DFT results

| Formula | System | Theory | Remark | Oxygen–hydrogen bond length [Å] | Oxygen–carbon bond length [Å] | H···O distance as donor D in D–H···O [Å] | Vertical distance above the highest heavy atom of the adsorbate-free surface [Å] |
|---|---|---|---|---|---|---|---|
| fluorinated monoclinic HfO2(001), with 7.6 bridging F per nm² | O atom (bonded to H and C; donating an H bond to O) of intact adsorbed acetic acid, coverage 0.95 per nm² | r2SCAN+rVV10 | one of several forms of this termination; the surface is metastable, as it has a lower form | 1.05 | 1.29 | 1.45 | 2.1 |